Computed values

Calculations on LiSr2TcH6 [No. 164] with r²SCAN yield an absolute value of the nuclear quadrupole coupling constant of strontium of 69.7 MHz, a highest pure quadrupole resonance frequency of strontium of 11.6 MHz, a V_zz at the Tc nucleus of 0.46 ×10²¹ V/m², a Tc quadrupolar asymmetry parameter η_Q of 0.00, an absolute value of the nuclear quadrupole coupling constant of technetium of 1.45 MHz and a highest pure quadrupole resonance frequency of technetium of 0.241 MHz.

With r²SCAN, we obtain for Na2InTiS4 [No. 10] an absolute value of the nuclear quadrupole coupling constant of titanium of 46.4 MHz and a highest pure quadrupole resonance frequency of titanium of 9.94 MHz.

With r²SCAN, we obtain for In8GaBi2 [No. 12] an absolute value of the nuclear quadrupole coupling constant of bismuth of 148 MHz and a highest pure quadrupole resonance frequency of bismuth of 22.8 MHz.

With r²SCAN+rVV10, we obtain for RbHg2RuBr8 [No. 2] an absolute value of the nuclear quadrupole coupling constant of ruthenium of 193 MHz and a highest pure quadrupole resonance frequency of ruthenium of 57.4 MHz.

With r²SCAN+U+rVV10, we obtain for Al2TiCl8 [C2/c] an absolute value of the nuclear quadrupole coupling constant of titanium of 28.5 MHz and a highest pure quadrupole resonance frequency of titanium of 5.98 MHz.

Calculations on Mg4CuZn [No. 97] with r²SCAN yield an absolute value of the nuclear quadrupole coupling constant of copper of 10.9 MHz, a highest pure quadrupole resonance frequency of copper of 5.47 MHz, a V_zz at the Zn nucleus of -3.86 ×10²¹ V/m², a Zn quadrupolar asymmetry parameter η_Q of 0.00, an absolute value of the nuclear quadrupole coupling constant of zinc of 11.4 MHz and a highest pure quadrupole resonance frequency of zinc of 3.42 MHz.

Calculations on Mg3Ni2PdIn3 [No. 189] with r²SCAN yield an absolute value of the nuclear quadrupole coupling constant of nickel of 5.77 MHz, a highest pure quadrupole resonance frequency of nickel of 2.89 MHz, a V_zz at the Pd nucleus of 3.61 ×10²¹ V/m², a Pd quadrupolar asymmetry parameter η_Q of 0.00, an absolute value of the nuclear quadrupole coupling constant of palladium of 57.6 MHz and a highest pure quadrupole resonance frequency of palladium of 17.3 MHz.

With r²SCAN+U, we obtain for Cs2CeInCl6 [No. 59] an absolute value of the nuclear quadrupole coupling constant of indium of 33.6 MHz and a highest pure quadrupole resonance frequency of indium of 5.30 MHz.

With r²SCAN, we obtain for SrMgCu2Ge2 [No. 164] an absolute value of the nuclear quadrupole coupling constant of magnesium of 2.38 MHz, a highest pure quadrupole resonance frequency of magnesium of 0.713 MHz, a V_zz at the Cu nucleus of 3.01 ×10²¹ V/m², a Cu quadrupolar asymmetry parameter η_Q of 0.00, an absolute value of the nuclear quadrupole coupling constant of copper of 16.0 MHz and a highest pure quadrupole resonance frequency of copper of 7.99 MHz.

With r²SCAN, we obtain for V2Ni3Pd2 [No. 12] an absolute value of the nuclear quadrupole coupling constant of palladium of 37.2 MHz and a highest pure quadrupole resonance frequency of palladium of 9.94 MHz.

With r²SCAN, we obtain for yttrium scandium aluminium garnet [No. 230] an absolute value of the nuclear quadrupole coupling constant of oxygen of 1.43 MHz and a highest pure quadrupole resonance frequency of oxygen of 0.402 MHz.

With r²SCAN+rVV10, we obtain for Sr2Pd2Bi [No. 71] an absolute value of the nuclear quadrupole coupling constant of palladium of 214 MHz, a highest pure quadrupole resonance frequency of palladium of 62.9 MHz, a V_zz at the Bi nucleus of -36.5 ×10²¹ V/m², a Bi quadrupolar asymmetry parameter η_Q of 0.00, an absolute value of the nuclear quadrupole coupling constant of bismuth of 372 MHz and a highest pure quadrupole resonance frequency of bismuth of 62.0 MHz.

Calculations on TiNiIrPt [Pmmm] with r²SCAN yield an absolute value of the nuclear quadrupole coupling constant of nickel of 7.14 MHz and a highest pure quadrupole resonance frequency of nickel of 3.58 MHz.

With r²SCAN, we obtain for GaNb2S4 [No. 44] an absolute value of the nuclear quadrupole coupling constant of niobium of 33.4 MHz and a highest pure quadrupole resonance frequency of niobium of 5.56 MHz.

Calculations on Y3WO6(BO3) [P63] with r²SCAN yield an absolute value of the nuclear quadrupole coupling constant of boron of 2.71 MHz and a highest pure quadrupole resonance frequency of boron of 1.35 MHz.

Calculations on Cs2ZnBiH [No. 11] with r²SCAN+rVV10 yield an absolute value of the nuclear quadrupole coupling constant of bismuth of 289 MHz, a highest pure quadrupole resonance frequency of bismuth of 46.9 MHz, a V_zz at the H nucleus of 0.59 ×10²¹ V/m², a H quadrupolar asymmetry parameter η_Q of 0.09, an absolute value of the nuclear quadrupole coupling constant of hydrogen of 0.041 MHz and a highest pure quadrupole resonance frequency of hydrogen of 0.032 MHz.